DFT results

Crystal & System & Method & Lowest optical phonon wavenumber at Γ [cm-1] \\
\hline
solid Pd(C8H8F6NO2)2 (C8H8F6NO2 has SMILES COCCN=C(C=C([O-])C(F)(F)F)C(F)(F)F) & crystalline molecular solid, P$\bar{1}$, 2 formula units per primitive unit cell, crystallographic disorder removed in the model & rev-vdW-DF2 & 22 \\
solid C9H27Ge3P (SMILES [CH3][Ge]([CH3])([CH3])[P]([Ge]([CH3])([CH3])[CH3])[Ge]([CH3])([CH3])[CH3]) & molecular crystal, P21/c symmetry, primitive-cell Z = 4, hypothetical structure with the Si analogue as template & rev-vdW-DF2 & 16 \\